PET-OMAD-S (machine-learned potential) run on rhombohedral Ga5PAs4 (#166) finished: formation energy = -0.05 eV/atom
PET-OMat-S (machine-learned potential) run on CoCu5Al (I4mm) finished: formation energy = 0.01 eV/atom
PBEsol+SOC run on tetragonal thorium disulphide (#129) finished: theoretical smallest direct gap = 0.266 eV
HSE06 run on monoclinic Ca2Si3O8 (#12), using the Ca2Ge3O8 cell parameters finished: mean distance to the nearest neighbour = 1.880 Å, mean distance from the Si site to its 6 nearest neighbours = 1.868 Å